Simulation summary

A Zn atom (bonded to 4 O at 1.90 to 2.04 Å) in a-InGaZnO4 (cooling rate 270 K/ps) (quenched structure 6, no defects) was studied in r2SCAN (remark: such values missed their lab check; a learned potential made the glass), where its nuclear quadrupole coupling constant C_Q of ⁶⁷Zn equals 18.5 MHz and its EFG asymmetry parameter η equals 0.54.